Computed values

BiCaO2Cl (space group P2_1/m), (010) surface plane, t_film = 10.2 Å / HSE06 hybrid DFT / calculated bandgap: 4.22 eV
ReEuBa2O6 (space group Fm-3m), (110) surface plane, t_film = 11.9 Å / GGA-PBEsol (remark: not the ground state) / average nearest-neighbor distance: 2.119 angstrom / vertical distance between the film's topmost and bottommost nuclei: 11.06 angstrom / minimum nearest-neighbour distance: 1.800 angstrom
ordered RbCl0.8I0.2 (space group C2/m), (100) surface plane, t_film = 13.7 Å / PET-OMat-S (machine-learned potential) / surface energy γ: 0.20 J m⁻²
NbPtCu (space group P-6m2) / MACE-MPA-0 (machine-learned potential) / lowest zone-centre optic mode frequency (negative when imaginary): 61.51 1/cm
GaPtSc (space group P-6m2), Mg_Sc, sublattice concentration 1/12 / r2SCAN+SOC (remark: doubtful: it includes the strain energy of another functional's geometry) / ΔE_sub: 1.34 eV
MgCsH3 (space group R-3m), Ca_Mg (site 1 of 2), dopant: Ca, 16.7% / HSE06 hybrid DFT / calculated widest gap in the density of states around EF: 3.410 eV / calculated gap between the highest occupied and lowest unoccupied levels: 3.410 eV
TaTiSi (space group P4/nmm) / r2SCAN meta-GGA / density of states within about 0.2 eV of the Fermi energy: 0.535 states/eV per atom
GaSc6YN8 (space group Pmm2), As_N (site 4 of 8), sublattice concentration 1/16 / DD-r2SCANH / calculated widest gap in the density of states around EF: 0.685 eV / calculated gap between the highest occupied and lowest unoccupied levels: 0.685 eV
YSiTe3 (space group P-31m) / DFT-LDA / calculated widest gap in the density of states around EF: 0.789 eV / calculated gap between the highest occupied and lowest unoccupied levels: 0.789 eV
AgFr2F6 (space group Fm-3m), Hg_Ag, sublattice concentration 1/4 / r2SCAN+rVV10 (remark: doubtful: a missing or small moment may come from starting with too little spin, or none) / density of states within about 0.4 eV of the Fermi energy: 0.599 states/eV per atom
RhRu4Ti5 (space group P4/mmm), (110) surface plane, t_film = 8.6 Å / HSE06 hybrid DFT (remark: doubtful: it includes the strain energy of another functional's geometry) / surface energy γ: 2.68 J m⁻²
Cr4TaTi (space group F-43m), Hf_Ti, sublattice concentration 1/4 / TM / ΔE_sub: 0.11 eV
ordered GeS0.25Te0.75 (space group Cm), P_Te (site 1 of 4), sublattice concentration 1/12 / GGA-PBEsol / ΔE_sub: 0.62 eV
WMo3Ru12 (space group P-6m2), neutral Mo-on-Ru antisite (next to 3 Mo, 8 Ru and 1 W), 48-atom cell / r2SCAN+D3(BJ)-ATM+SOC / density of states within about 0.4 eV of the Fermi energy: 0.940 states/eV per atom
ordered Zr0.5Ti0.5VMo2N4 (space group C2/m) / GGA-PBEsol / formation enthalpy: -1.00 eV atom⁻¹
Sn2BeMgP4 (space group I-4), In_Mg, sublattice concentration 1/4 / TPSS (remark: doubtful: it includes the strain energy of another functional's geometry) / ΔE_sub: 1.53 eV